Q: What does AM05 give for β-quartz silicon dioxide?
A: The total energy with respect to the P1 structure is -26.94 meV per atom.